Simulation summary

Compound; Space group; System; Functional; Remark; Lowest Γ-point phonon frequency excluding acoustic modes (imaginary reported as negative) [cm-1]
PtV5; Cmmm, orthorhombic; in the unit cell of Ta5Pt; r2SCAN; doubtful; -377.7
AlAs6B2GaIn2; P1, triclinic; in the unit cell of In2AlGaB2P6; PET-OMat-S (machine-learned potential); -; 44.24
MgGeN2 (magnesium germanium nitride); R-3m, rhombohedral; -; PBEsol; -; 120.9
GeSi7; Cm, monoclinic; (001) plane strained biaxially by -0.8%; HSE06; -; 98.89